Simulation summary

With r²SCAN+SOC, we obtain for Ba3SrPb2S8 (C2) a volume of 30 Å³/atom.
Calculations on SrLu2S2H4 (I4/mmm) (uniaxial [100] strain of +1%) with r2SCAN yield a volume of 15 Å³/atom.
Calculations on Ag3Cu (P4/mmm) with r2SCAN yield a volume of 16 Å³/atom.
Calculations on scandium orthotantalate (I-4m2) with r²SCAN+D3(BJ)-ATM yield a volume of 13 Å³/atom.
Calculations on HfTiGe (Ima2) with LDA yield a volume of 17 Å³/atom.
With PBEsol, we obtain for Li2HgBr4 (I-42m) (at 1.5 GPa) a volume of 26 Å³/atom.
Calculations on InAl3GaPAs4 (Cm) with PET-OMAD-S (machine-learned potential) yield a volume of 23 Å³/atom.
Calculations on Y2AgO2 (Fmmm) with PBEsol yield a volume of 18 Å³/atom.
Calculations on HfTi2SiC4 (P3m1) (-0.8% biaxial strain in the (0001) plane) with PET-OMat-S+D3(BJ) (machine-learned potential) yield a volume of 13 Å³/atom.
Calculations on Mg4Te7O (R3) with PBEsol yield a volume of 26 Å³/atom.
Calculations on Nb4WC2N3 (P-6m2) with mBEEF yield a volume of 11 Å³/atom.
With PBEsol, we obtain for Al5As4Sb (I-4) a volume of 24 Å³/atom.